Simulation summary

At the r²SCAN level, NiBiAs (P21/c) shows a ΔH_f of -0.1 eV/atom.
According to r²SCAN, LaTiF7 (P2_1/c) has a ΔH_f of -4.0 eV/atom.
According to r²SCAN+U, BaSr7Co2Fe6O24 (Amm2) has a ΔH_f of -2.1 eV/atom.
At the r²SCAN+U level, CaMnMo2O8 (I-4m2) shows a ΔH_f of -2.3 eV/atom.
According to r²SCAN, Sc3Au4Si2 (C2/m) has a ΔH_f of -0.7 eV/atom.
According to r²SCAN+rVV10, C20H12MnN2O4 (C2/c) has a ΔH_f of -0.2 eV/atom.
At the r²SCAN level, ScHf2TiP4 (P2/m) shows a ΔH_f of -1.4 eV/atom.
At the r²SCAN level, SrNi4P6 (C2/c) shows a ΔH_f of -0.6 eV/atom.
At the r²SCAN+rVV10 level, U2ZrSe6 (C2/m) shows a ΔH_f of -1.5 eV/atom.
At the r²SCAN+rVV10 level, SrYMnSe4 (P2_1/m) shows a ΔH_f of -1.7 eV/atom.
At the r²SCAN level, VW7 (R-3m) shows a ΔH_f of -0.1 eV/atom.
At the r²SCAN level, SrZn3Al (I4mm) shows a ΔH_f of -0.2 eV/atom.
At the r²SCAN level, Ba3SrPa2O9 (C2) shows a ΔH_f of -3.5 eV/atom.
At the r²SCAN level, Sr3Mg2P4 (C2/m) shows a ΔH_f of -1.2 eV/atom.
According to r²SCAN, Ba2HgZnO2Se2 (P3m1) has a ΔH_f of -1.8 eV/atom.
At the r²SCAN level, TaNiIr (C2/m) shows a ΔH_f of -0.5 eV/atom.